First-principles data

| crystal | symmetry | functional | result |
|---|---|---|---|
| MnPS3 | P-31m | r2SCAN+rVV10 shifted to the HSE06 gap | long-wavelength index of refraction 2.44; optical dielectric constant 5.96; n at 589 nm 2.57; long-wavelength Δn 0.319; double refraction for 589 nm light 0.381; Abbe number 14 |
| Y3HfPd12 | P4/mmm | r²SCAN | worst-axis resistivity scaling figure of merit ρ0 × λ 28.2 ×10⁻¹⁶ Ω m² |
| KLiMgCl4 | P2_1/m | r²SCAN | r2SCAN gap without SOC 5.68 eV |
| HfZrNbAu | P4mm | r²SCAN | lightness in the CIE L*a*b* color space 79; CIELAB a* (+ red, − green) 1; CIELAB b* (+ yellow, − blue) 5; CIELAB chroma 5 |